Ca$_4$Al$_3$GaAs$_4$O$_4$ [P1, no. 1]; DFT-PBEsol (remark: without LO-TO splitting); maximum zone-center phonon frequency (no LO-TO splitting): 652 1/cm
In$_2$TiF$_6$ [C2/m, no. 12], sheared by +1.5% between the [001] and [010] axes; TPSSh; calculated E$_g$ (direct): 2.192 eV
MgBe$_2$HgTe$_4$ [P$\bar{4}$2m, no. 111]; MACE-MPA-0 (machine-learned potential); cell volume per atom: 28.7 A^3/atom
Sr$_3$AsCl$_3$ [Pm$\bar{3}$m, no. 221]; DFT-PBEsol; ε(0): 10.4
YInSbAsO$_8$ [I$\bar{4}$m2, no. 119]; DFT-PBEsol; effective mass of electrons: 0.31 m0
SrLaNS [R3m, no. 160]; DFT-PBEsol; Θ$_D$ (elastic): 336.8 K
In$_2$GaAlP$_4$ [Cm, no. 8], (100) biaxial strain, ε = -2.4%; DFT-HSE06; calculated E$_g$ (direct): 2.001 eV
InScB$_2$Sb$_4$ [I$\bar{4}$2m, no. 121]; DFT-r2SCAN; cell volume per atom: 24.7 A^3/atom
TiNb$_2$CN$_2$ [Cm, no. 8]; DFT-PBEsol; cell volume per atom: 10.5 A^3/atom
NiSn$_2$ [Pnnm, no. 58]; DFT-r2SCAN; cell volume per atom: 20.9 A^3/atom
Hf$_2$WB$_2$ [P4/mbm, no. 127], in the Ta$_2$WB$_2$ lattice; DFT-r2SCAN; electronic density of states near the Fermi level (within about 0.2 eV): 0.393 states/eV per atom
MgHg$_2$S$_3$ [P3m1, no. 156]; DFT-r2SCAN; minimum optical phonon frequency ω$_{min}$ at the Γ point (imaginary modes negative): 18.62 1/cm